KTaW2O9 in C2, No. 5 was studied in r2SCAN meta-GGA, where its volume per atom equals 14 A^3/atom.